Crystal & Symmetry & Theory & Result \\
\hline
PbB$_{2}$Cl$_{8}$ & C2/c & r2SCAN+rVV10 & formation energy from the elements -1.21 eV per atom \\
Mg2ZrTiN4 & P2/m & r2SCAN & volume 10.6 A^3/atom \\
NbMnAl & Imma & r2SCAN & Nb 4d PDOS per atom integrated over occupied states 4.4; centre of gravity of the occupied Nb 4d states with respect to the Fermi energy -1.80 eV; Mn 3d PDOS per atom integrated over occupied states 5.6; centre of gravity of the occupied Mn 3d states with respect to the Fermi energy -2.98 eV; Al 3p PDOS per atom integrated over occupied states 2.5; centre of gravity of the occupied Al 3p states with respect to the Fermi energy -3.27 eV \\
Ca4Pt2N & I4/mmm & r2SCAN & width of the hyperbolic region 0.00 eV; avg. Im ε$_{inter}$ for λ from 800 to 2500 nm 6.3 \\
Ba$_{10}$Al$_{3}$Ge$_{7}$ & P6$_{3}$/mcm & r2SCAN & B 31.3 GPa \\
Ni$_{8}$BP$_{2}$ & C2/m & r2SCAN & ρ × λ (worst axis) 18.0 ×10⁻¹⁶ Ω m² \\
Mn2YBC & Cm, No. 8 & r2SCAN & net magnetic moment μ 0.21 Bohr magnetons per atom \\
La$_{2}$PdAl & P4/mmm & r2SCAN & shear modulus 20.0 GPa; E-modulus 54.1 GPa; ν 0.35; density 6.51 g/cm3; B 60.6 GPa; universal elastic anisotropy index 0.87 \\
CsRb$_{3}$Mg$_{2}$Sn$_{2}$ & Pm & r2SCAN & formation energy from the elements -0.23 eV per atom \\
MnInSn$_{2}$Se$_{5}$ & Cmc2$_{1}$ & r2SCAN+rVV10 & abs(C$_{Q}$) for In 72.0 MHz; highest pure quadrupole resonance frequency of indium 12.0 MHz \\
ScAuGe & P-6m2 & r2SCAN & formation energy from the elements -0.77 eV per atom \\
CaPaMo2O8 & I-4 & r2SCAN+U shifted to the HSE06 gap & real part of the refractive index at 589 nm with the electric field perpendicular to c 3.03; refractive index n$_{c}$ at 589 nm 3.13 \\